DFT results

GGA-PBEsol run on BaPbHgO2Br2 in Cm, neutral point defect v_O (4-fold site), 28-atom cell, from the pure elements finished: E_f = 2.52 eV
r²SCAN run on TiNbCo6 in P-6m2, point defect Sn_Nb, 1 in 6 finished: density of states within about 0.4 eV of the Fermi energy = 1.096 states/eV per atom
GGA-PBEsol run on Y6As5Bi in C2/m, neutral H interstitial, 36-atom cell finished: density of states within about 0.4 eV of the Fermi energy = 0.161 states/eV per atom
HSE run on Ge2Si in Cmc21, (110) surface, 11.8 Å film, hydrogen-capped finished: conduction band minimum below the vacuum level = 3.18 eV
HSE run on Pt2Bi3Te in P-3, point defect Sb_Bi, 1 in 18 finished: density of states within about 0.4 eV of the Fermi energy = 0.381 states/eV per atom
HSE run on Sr3CaZr4N8 in C2/m (remark: doubtful: the cell and its end members may not have kept one structure) finished: formation energy referenced to the Imma phases of CaZrN2 and SrZrN2 = 35.87 meV/atom
GGA-PBEsol run on V5Ni in Cmmm finished: cell volume per atom = 12.4 Å³/atom
r²SCAN+D3(BJ) run on SnPt3S4Se4 in P-3m1, Te substituting for S (site 1 of 2), 1 in 16 finished: ΔE_sub = 0.26 eV
HSE run on Mg2CuAl, (0001) film, about 13 Å thick (on the ordered crystal's own axes), with Zn for the outermost Mg finished: density of states within about 0.2 eV of the Fermi energy = 0.254 states/eV per atom
GGA-PBEsol run on NbNiSi2 (100) surface in P4/nmm, 3.5 Å film finished: work function Φ = 4.68 eV
GGA-PBEsol run on HfNb2Sb in Cmcm finished: cell volume per atom = 19.5 Å³/atom
r²SCAN run on Ta4CrW3N4 in I4mm finished: ΔEf = -0.81 eV/atom
HSE run on Zr2ZnGa3 in R-3m, neutral point defect O_i, 24-atom cell finished: density of states within about 0.4 eV of the Fermi energy = 0.322 states/eV per atom
DFT-LDA run on BaIrRh2In4 in R-3m (remark: doubtful: it includes the strain energy of another functional's geometry) finished: ΔEf = -0.31 eV/atom
HSE run on Zn8CdSe9 in P1, far pair finished: d_min(Cd–Cd) = 7.857 angstrom
GGA-PBEsol run on TaVMoC2 in R3m finished: density of states within about 0.2 eV of the Fermi energy = 0.623 states/eV per atom, Voigt–Reuss–Hill shear modulus = 146.3 GPa, Young's modulus (Voigt–Reuss–Hill average) = 374.9 GPa, elastic stiffness c11 = 486.7 GPa, elastic stiffness c12 = 132.7 GPa, elastic stiffness c13 = 218.2 GPa
r²SCAN+D3(BJ) run on L12 TiPd3 in Pm-3m, substitutional vanadium impurity at the Ti site, 1 in 8 finished: ΔE_sub = 1.34 eV
GGA-PBEsol run on Ir2RhCo4Ni in P4/mmm, neutral point defect v_Ir (next to 8 Co and 4 Ni), 32-atom cell, from the pure elements finished: E_f = 2.07 eV
DFT-LDA run on Ta2CN in P-6m2 (remark: doubtful: it includes the strain energy of another functional's geometry) finished: ΔEf = -1.08 eV/atom
rev-vdW-DF2 run on ZrFeNiSi2 in I-4m2, neutral point defect Ni_Zr, 25-atom cell finished: density of states within about 0.4 eV of the Fermi energy = 0.641 states/eV per atom
GGA-PBEsol run on Hf2Zr2C3 in P-1, B substituting for C (next to 3 Hf and 3 Zr), 1 in 12 finished: density of states within about 0.4 eV of the Fermi energy = 0.343 states/eV per atom
SG4 run on Zr3Se2Te4 in P-3m1, neutral point defect v_Zr (next to 6 Se), 36-atom cell finished: density of states within about 0.4 eV of the Fermi energy = 0.452 states/eV per atom
TM run on TiNbO4, (110) slab, about 7 Å thick ({100} on the underlying tetragonal axes), with Se for the outermost O finished: density of states within about 0.2 eV of the Fermi energy = 0.398 states/eV per atom
r²SCAN run on ScHf4Rh5 (110) surface in P4/mmm, 9.2 Å film finished: work function Φ = 4.05 eV